Computed values

GFN1-xTB (tight binding) predicts that GeSi7 in R3 (under -1.5% of biaxial strain in the (0001) plane ({111} on the underlying cubic axes)) has a density of states N(E) averaged over approximately EF ± 0.4 eV of 0.291 states/eV per atom.